r²SCAN+rVV10//rev-vdW-DF2 gives the reaction Ru(PhEt)(chd)* → Ru(cyclo[CH2CHCHCHCHCH])(PhEt)* + H* on Ru(0001) (PhEt: ethylbenzene, chd: 1,3-cyclohexadiene) (remark: this method puts whole depositions too far uphill) a ΔE_r (each adsorbed species calculated separately) of -2.50 eV. r²SCAN+rVV10//rev-vdW-DF2 predicts that the reaction SiH3N(CH3)2* → SiH2N(CH3)2* + H* on Mo(111) (remark: not checked against measurements) has a ΔE_r (each adsorbed species calculated separately) of -1.81 eV.